H2 adsorbed on a full inhibitor layer of methanesulfonic acid (bound by MeSO3H → CH3SO3* + ½ H2; 5.6 per nm²) on bare TiN(100) slab (simulation cell cross-section 1.78 nm²) was studied in r²SCAN+rVV10, where its change in surface dipole moment per simulation cell upon adsorption (positive when its positive end faces outward) equals 0.01 e Å, its ΔWF upon adsorption equals -0.01 eV, its vibrational zero-point term in the adsorption energy equals 0.05 eV and its ΔS_ads (harmonic, 250 °C, 1 bar) equals -68 J/(mol K).

Bis(ethylcyclopentadienyl)ruthenium adsorbed on a full inhibitor layer of butylsilane (bound by SiH3(nBu) → SiC4H10* + H2; 6.3 per nm²), less one molecule per cell, on clean (0001) facet of Ru (in-plane cell area 1.57 nm², pressure of the gas 10 Pa) was studied in transition-state theory on optB88-vdW//r²SCAN+rVV10 (remark: not checked against measurements; the reference layer relaxed to a lower form; with estimated vibrations), where its log10 of the equilibrium fractional coverage by the intact molecule at 250 °C, ignoring reactions equals -6.8.

The reaction [C6H5O]* + MoCl5 → Cl* + [C6H5O]MoCl4 at a full inhibitor layer of phenol (bound by phenol + OH* → C6H5O* + H2O; 4.1 per nm²), less one molecule per cell, on a-SiO2 with an OH site density of 4.1 sites/nm² (in-plane cell area 1.45 nm², pressure of the gas 10 Pa) was studied in transition-state theory on HSE06-D3(BJ)//r²SCAN+rVV10 (remark: not checked against measurements; an unconfirmed saddle; one patch of a glass that a learned potential made; the slab has a lower form; with estimated vibrations), where its Arrhenius activation energy at 400 °C, relative to the adsorbed state equals 1.65 eV, its log10 of the first-order rate constant for reaction of the adsorbed species, in s⁻¹, at 400 °C equals -1.0, its log10 k_r (reverse reaction, k_r in s⁻¹) at 400 °C equals 1.6 and its log10 of the reactive uptake coefficient at 400 °C equals -12.6.

The reaction [C5H7O2]* + Hf(NEtMe)4 → NEtMe* + [C5H7O2]Hf(NEtMe)3* (Hf(NEtMe)4 = tetrakis(ethylmethylamido)hafnium) at a full inhibitor layer of acetylacetone (enol) (bound by Hacac + OH* → C5H7O2* + H2O; 3.3 per nm²), less one molecule per cell, on a-HfO2 with an OH site density of 6.7 sites/nm² (in-plane cell area 1.19 nm², pressure of the gas 10 Pa) was studied in transition-state theory on ωB97M-V//r²SCAN+rVV10 (remark: not checked against measurements; crowded by its periodic images; from a constrained structure, not a true saddle; one patch of a glass that a learned potential made; other bonds change too; with estimated vibrations), where its log10 of the net rate per site in s⁻¹ at 350 °C, for this reaction in the absence of competing ones equals -19.2.

Within transition-state theory on optB88-vdW//r²SCAN+rVV10, bis(ethylcyclopentadienyl)ruthenium adsorbed on a full inhibitor layer of aniline (bound by aniline → C6H6N* + ½ H2; 2.7 per nm²), less one molecule per cell, on clean (110) facet of W (in-plane cell area 1.48 nm², pressure of the gas 10 Pa) (remark: not checked against measurements; with estimated vibrations) is found to have a log10 of the equilibrium fractional coverage by the intact molecule at 250 °C, ignoring reactions of -3.8.

The reaction Hf(MeCp)2Me2 → C14H19Hf* + H* (by C-H scission; Hf(MeCp)2Me2 = dimethylbis(methylcyclopentadienyl)hafnium) on clean (111) facet of Cu (simulation cell cross-section 1.48 nm²) was studied in optB88-vdW//r²SCAN+rVV10 (remark: r2SCAN+rVV10 missed its lab check on barriers), where its E_TS − E_IS, with the adsorbed state as initial state (IS) equals 1.51 eV and its saddle-point energy relative to the isolated reactants equals 0.49 eV.